{"compound": "hexagonal RhNb4S8", "space_group": "P6_3/mmc", "method": "DFT-r2SCAN", "D(E_F) [per eV per atom]": 0.33}
{"compound": "La2RuPd", "space_group": "P4/mmm", "method": "DFT-r2SCAN", "D(E_F) [per eV per atom]": 0.25}
{"compound": "hexagonal BaLa2Zn6", "space_group": "P6/mmm", "method": "DFT-r2SCAN", "D(E_F) [per eV per atom]": 0.87}
{"compound": "orthorhombic NTe2O7", "space_group": "Pnma", "method": "r2SCAN+rVV10", "D(E_F) [per eV per atom]": 0.21}
{"compound": "orthorhombic IrCuZn2", "space_group": "Pmmn", "method": "DFT-r2SCAN", "D(E_F) [per eV per atom]": 0.26}
{"compound": "Sr6Pd3Au", "space_group": "P21/m", "method": "DFT-r2SCAN", "D(E_F) [per eV per atom]": 0.47}
{"compound": "orthorhombic LaSn", "space_group": "Cmmm", "method": "DFT-r2SCAN", "D(E_F) [per eV per atom]": 0.53}
{"compound": "orthorhombic Y3Pt2Al9", "space_group": "Immm", "method": "DFT-r2SCAN", "D(E_F) [per eV per atom]": 0.33}